Simulation summary

LaF3 (space group Pnma) by r2SCAN meta-GGA → density ρ 5.69 g/cm^3, decomposition energy ΔE_d (compound minus competing phases) 12 meV/atom, cohesion energy 6.14 eV/atom; vs measured: LaF3 (P-3c1): density 5.9 g/cm³ (293 K), cohesive energy 6.13 eV per atom (heats of formation)
MgSb2S4 (space group Fd-3m) by r2SCAN meta-GGA → density ρ 3.79 g/cm^3, decomposition energy ΔE_d (compound minus competing phases) 119 meV/atom, cohesion energy 3.25 eV/atom
Ni16OS15 (space group P-6m2) by r2SCAN meta-GGA → density ρ 5.43 g/cm^3, decomposition energy ΔE_d (compound minus competing phases) 36 meV/atom, cohesion energy 4.29 eV/atom
Re4Os5B (space group P-6m2) by r2SCAN meta-GGA → density ρ 20.97 g/cm^3, decomposition energy ΔE_d (compound minus competing phases) 28 meV/atom, cohesion energy 7.72 eV/atom, Fermi-level density of states 0.54 per eV per atom
V2SiSe5 (space group P-1) by r2SCAN+rVV10 → density ρ 4.74 g/cm^3, decomposition energy ΔE_d (compound minus competing phases) 40 meV/atom, cohesion energy 4.30 eV/atom, Fermi-level density of states 0.18 per eV per atom
Ir2MoO6 (space group P4_2/mnm) by r2SCAN meta-GGA → density ρ 9.78 g/cm^3, decomposition energy ΔE_d (compound minus competing phases) 62 meV/atom, cohesion energy 5.41 eV/atom, Fermi-level density of states 0.19 per eV per atom
FeSc2TaS6 (space group F222) by r2SCAN+rVV10 → density ρ 4.41 g/cm^3, decomposition energy ΔE_d (compound minus competing phases) 113 meV/atom, cohesion energy 5.50 eV/atom, Fermi-level density of states 0.20 per eV per atom
Ni2GaAs (space group Pmn21) by r2SCAN meta-GGA → density ρ 8.13 g/cm^3, decomposition energy ΔE_d (compound minus competing phases) 30 meV/atom, cohesion energy 4.08 eV/atom, Fermi-level density of states 0.32 per eV per atom
NbTe5 (space group Cmcm) by r2SCAN+rVV10 → density ρ 6.27 g/cm^3, decomposition energy ΔE_d (compound minus competing phases) 62 meV/atom, cohesion energy 3.47 eV/atom, Fermi-level density of states 0.40 per eV per atom
V4WO9 (space group P-1) by r2SCAN+U → density ρ 5.03 g/cm^3, decomposition energy ΔE_d (compound minus competing phases) 91 meV/atom
La2Ge2VN5 (space group P212121) by r2SCAN meta-GGA → density ρ 5.86 g/cm^3, decomposition energy ΔE_d (compound minus competing phases) 45 meV/atom, cohesion energy 5.46 eV/atom
CaMn2O4-type Mn3O4 by r2SCAN+U → density ρ 5.32 g/cm^3, decomposition energy ΔE_d (compound minus competing phases) 42 meV/atom; vs measured: Mn3O4 (hausmannite (alpha), I41/amd): density 4.84 g/cm³
AuGeN (space group Pca2_1) by r2SCAN meta-GGA → density ρ 10.00 g/cm^3, decomposition energy ΔE_d (compound minus competing phases) 147 meV/atom, cohesion energy 3.98 eV/atom, Fermi-level density of states 0.02 per eV per atom
Ba3Zn3Bi4 (space group R-3m) by r2SCAN meta-GGA → density ρ 7.28 g/cm^3, decomposition energy ΔE_d (compound minus competing phases) 187 meV/atom, cohesion energy 2.50 eV/atom, Fermi-level density of states 0.22 per eV per atom
GeSb4Te6S (space group P-3m1) by rev-vdW-DF2 → density ρ 6.16 g/cm^3, decomposition energy ΔE_d (compound minus competing phases) 8 meV/atom
Sc3GaO4 (space group P4/mmm) by r2SCAN meta-GGA → density ρ 4.12 g/cm^3, decomposition energy ΔE_d (compound minus competing phases) 374 meV/atom, cohesion energy 6.21 eV/atom, Fermi-level density of states 0.09 per eV per atom